DFT results

With r²SCAN+rVV10, we obtain for a-In₀.₅₆Sn₀.₂Mg₀.₁₉Si₀.₀₅O₁.₅₃ (remark: a learned potential made the glass; this method failed its lab check; its conductivities tend to be low) a κ_AF at 100 K of 0.414 W/m-K, a κ_AF at 150 K of 0.555 W/m-K, a κ_AF at 200 K of 0.655 W/m-K, a κ_AF at 250 K of 0.724 W/m-K, a κ_AF at 400 K of 0.829 W/m-K and a κ_AF at 500 K of 0.859 W/m-K.